Calculated properties

DFT (PBEsol) gives Zn$_{4}$Hf$_{4}$BiSb$_{3}$ (zinc hafnium bismuth antimonide) in I4mm a density of states N(E) averaged over approximately E$_{F}$ ± 0.4 eV of 0.394 states/eV per atom, a Γ-point frequency of the computational cell's topmost phonon branch of 186.4 cm⁻¹ and a ZnHfBi–ZnHfSb mixing energy (P4/nmm endmembers as reference) of 4.662 meV atom⁻¹.
AM05 gives NbVF$_{6}$ (niobium vanadium fluoride) in I4/mmm (+1% uniaxial deformation along [110]) a density of states N(E) averaged over approximately E$_{F}$ ± 0.4 eV of 0.525 states/eV per atom and a largest single-site spin moment (m$_{max}$) of 2.283 μ_B.
vdW-DF3-opt2 gives Ir6SiGe in I-42m a density of states N(E) averaged over approximately E$_{F}$ ± 0.4 eV of 0.628 states/eV per atom and an Ir$_{3}$Si–Ir$_{3}$Ge mixing energy (I4/mcm endmembers as reference) of 2.507 meV atom⁻¹.
r2SCAN meta-GGA gives BCCa$_{4}$Co$_{4}$Si$_{2}$ in C2/m a density of states N(E) averaged over approximately E$_{F}$ ± 0.4 eV of 0.452 states/eV per atom, a Γ-point frequency of the computational cell's topmost phonon branch of 935.1 cm⁻¹ and a Ca$_{2}$Co$_{2}$CSi–Ca$_{2}$Co$_{2}$BSi mixing energy (Immm endmembers as reference) of 1.211 meV atom⁻¹.
r2SCAN meta-GGA predicts that Sr$_{3}$TiAl$_{2}$O$_{9}$ (strontium titanium aluminum oxide) in P$\bar{3}$m1 (under biaxial strain of -0.5% in the (0001) plane) has a density of states N(E) averaged over approximately E$_{F}$ ± 0.4 eV of 0.543 states/eV per atom, an elastic strain energy of 0.611 meV atom⁻¹ and a mean in-plane stress σ$_{∥}$ (positive = tensile) of -1.818 GPa.
HSE06 hybrid DFT predicts that Ti2CuAl9 in P-3m1 has a density of states N(E) averaged over approximately E$_{F}$ ± 0.4 eV of 0.326 states/eV per atom, a shear modulus (VRH average) of 67.96 GPa, a VRH-averaged elastic modulus E of 168.5 GPa, an elastic constant C$_{11}$ of 221.3 GPa, an elastic constant C$_{12}$ of 63.23 GPa and an elastic constant C$_{13}$ of 52.41 GPa.
DFT (PBEsol) predicts that Ba3La3AlGa2Si3 in C2 (on the lattice of Ca3La3AlGa2Si3) has a density of states N(E) averaged over approximately E$_{F}$ ± 0.4 eV of 0.678 states/eV per atom.
optB88-vdW predicts that hexagonal B$_{2}$Ta has a density of states N(E) averaged over approximately E$_{F}$ ± 0.4 eV of 0.345 states/eV per atom.
HSE06 hybrid DFT gives intermetallic TaNbPt$_{2}$Au$_{8}$ in C2/m a density of states N(E) averaged over approximately E$_{F}$ ± 0.4 eV of 0.496 states/eV per atom.
HSEsol predicts that C$_{2}$GeSi$_{9}$ in Pmm2 (+2.4% uniaxial deformation along [100]) has a density of states N(E) averaged over approximately E$_{F}$ ± 0.4 eV of 0.030 states/eV per atom, an elastic strain energy of 5.601 meV atom⁻¹ and a uniaxial stress σ (positive in tension) of 4.541 GPa.
r2SCAN meta-GGA gives FeIrRh3 in Cm (remark: not the ground state) a density of states N(E) averaged over approximately E$_{F}$ ± 0.4 eV of 0.975 states/eV per atom, a near-E$_{F}$ spin polarization of 6.07 %, a Γ-point frequency of the computational cell's topmost phonon branch of 226.0 cm⁻¹, a largest single-site spin moment (m$_{max}$) of 3.349 μ_B and a FeIr$_{4}$–FeRh$_{4}$ mixing energy (I4/m endmembers as reference) of -8.512 meV atom⁻¹.
r2SCAN meta-GGA gives HfTiN (hafnium titanium nitride) in Cmmm a density of states N(E) averaged over approximately E$_{F}$ ± 0.4 eV of 0.439 states/eV per atom, a Γ-point frequency of the computational cell's topmost phonon branch of 597.8 cm⁻¹ and a Ti$_{2}$N–Hf$_{2}$N mixing energy (P42/mnm endmembers as reference) of 10.18 meV atom⁻¹.
HSE06 hybrid DFT gives AsFe$_{4}$Sb in Imma a density of states N(E) averaged over approximately E$_{F}$ ± 0.4 eV of 0.333 states/eV per atom, a near-E$_{F}$ spin polarization of -24.22 % and a largest single-site spin moment (m$_{max}$) of 3.239 μ_B.
r2SCAN+D3(BJ)-ATM+SOC gives ZrTiTe$_{4}$ (zirconium titanium telluride) in P2/m a density of states N(E) averaged over approximately E$_{F}$ ± 0.4 eV of 0.409 states/eV per atom.
HISS gives Ge$_{3}$Mg$_{2}$Pd$_{2}$SnSr$_{2}$ in C2 a density of states N(E) averaged over approximately E$_{F}$ ± 0.4 eV of 0.293 states/eV per atom and a SrMgPdGe$_{2}$–SrMgPdSn$_{2}$ mixing energy (I$\bar{4}$m2 endmembers as reference) of 4.709 meV atom⁻¹.
optB86b-vdW predicts that Y$_{6}$AlGaN$_{2}$ (yttrium aluminum gallium nitride) in Fm$\bar{3}$m has a density of states N(E) averaged over approximately E$_{F}$ ± 0.4 eV of 0.382 states/eV per atom, a shear modulus (VRH average) of 69.43 GPa, a VRH-averaged elastic modulus E of 167.0 GPa, an Y$_{3}$GaN–Y$_{3}$AlN mixing energy (Pm$\bar{3}$m endmembers as reference) of 0.340 meV atom⁻¹, a ν$_{VRH}$ of 0.203 and a v$_{L}$ (polycrystal) of 6.007 km/s.
r2SCAN meta-GGA gives intermetallic HfPd$_{3}$ in Pm$\bar{3}$m a density of states N(E) averaged over approximately E$_{F}$ ± 0.4 eV of 0.388 states/eV per atom.
r2SCAN+D3(BJ) gives Sn5SiP6 in Cm a density of states N(E) averaged over approximately E$_{F}$ ± 0.4 eV of 0.063 states/eV per atom, a Γ-point frequency of the computational cell's topmost phonon branch of 438.2 cm⁻¹ and a SiP–SnP mixing energy (R3m endmembers as reference) of 19.81 meV atom⁻¹.
DFT (PBEsol) predicts that CuGeSb in P213 (remark: doubtful) has a density of states N(E) averaged over approximately E$_{F}$ ± 0.4 eV of 0.429 states/eV per atom.
optB88-vdW gives Hg$_{7}$Se$_{5}$Te$_{2}$ in R$\bar{3}$m (remark: doubtful) a density of states N(E) averaged over approximately E$_{F}$ ± 0.4 eV of 0.444 states/eV per atom.
rev-vdW-DF2 predicts that Ir2CdAl in Cmmm has a density of states N(E) averaged over approximately E$_{F}$ ± 0.4 eV of 0.463 states/eV per atom.
DFT (PBEsol) gives Ca6Mg3AgAu2 in Cmmm a density of states N(E) averaged over approximately E$_{F}$ ± 0.4 eV of 0.727 states/eV per atom, a Γ-point frequency of the computational cell's topmost phonon branch of 195.4 cm⁻¹ and a Ca$_{2}$MgAu–Ca$_{2}$MgAg mixing energy (P4/mmm endmembers as reference) of -1.261 meV atom⁻¹.
OFR2 predicts that AlMoTaTi$_{3}$ in No. 139 has a density of states N(E) averaged over approximately E$_{F}$ ± 0.4 eV of 1.228 states/eV per atom.
DFT (PBEsol) gives Sc4SnSiO4 in Cmmm a density of states N(E) averaged over approximately E$_{F}$ ± 0.4 eV of 0.198 states/eV per atom, a shear modulus (VRH average) of 34.23 GPa, a VRH-averaged elastic modulus E of 90.07 GPa, a Γ-point frequency of the computational cell's topmost phonon branch of 700.8 cm⁻¹, a ν$_{VRH}$ of 0.316 and a v$_{L}$ (polycrystal) of 5.595 km/s.